Simulation summary

1. ordered Zr0.5Ti0.5GeSi [F222, No. 22]: PET-OMat-S (machine-learned potential) minimum optical phonon frequency ω_min at the Γ point (imaginary modes negative) 109.7 cm⁻¹
2. GeSi2N4(0 1 0) surface [P2_1/m, No. 11], 7.4 Å film: PET-OMAD-S (machine-learned potential) surface energy per unit area 2.55 J m⁻²
3. SnCdPt2(11-20) surface [P-6m2, No. 187], 6.2 Å film: r²SCAN work function φ 4.58 eV
4. ordered Ta0.5Nb0.5N [P-6m2, No. 187]: PET-OMat-S (machine-learned potential) elastic constant C44 183.7 GPa, Poisson's ratio from the Hill-averaged bulk and shear moduli 0.276, longitudinal sound velocity v_l (polycrystalline) 7.057 km/s, polycrystalline shear wave velocity 3.925 km/s, Debye temperature (elastic) 588.1 K
5. FeTi2S2Se2 [C2/m]: PBEsol Debye temperature (elastic) 500.5 K
6. MoTaS4 [P-6m2, No. 187], vanadium on the molybdenum site, under +1% of biaxial strain in the (0001) plane, 1 in 4: PBE+D3(BJ) unit-cell parameter a 3.260 Å, lattice parameter c 11.91 Å, average distance from the dopant site to its 6 nearest neighbors 2.373 Å, volume change per atom -0.551 %
7. HgSnSe3 [P3m1], sheet, 1 layer: LDA (remark: doubtful) work function φ 6.09 eV
8. ZrCo2Si2 [I4/mmm, No. 139], niobium on the zirconium site, 1 in 5: PBEsol D(E) averaged from about 0.4 eV below to about 0.4 eV above E_F 0.571 states/eV per atom
9. NiFe4(1 0 0) surface [C2/m, No. 12], 17.5 Å film: PBE surface energy per unit area 2.65 J m⁻²
10. WSSe [P3m1, No. 156], neutral tungsten-on-selenium antisite (site 2 of 4), 36-atom cell, from the pure elements: vdW-DF-cx (remark: doubtful: it includes the strain energy of another functional's geometry) ΔE_f 5.45 eV
11. Nb2V2CN3 [Imm2], (100) surface, 7.2 Å film: PBEsol mean nearest-neighbour distance 2.025 Å, height difference between the highest and lowest nuclei in the film 5.705 Å, minimum atomic pair distance r_min 1.886 Å
12. ordered Ti3Ta0.5Nb0.5Si4 [Cmmm, No. 65]: PBEsol calculated bandgap energy 0.00 eV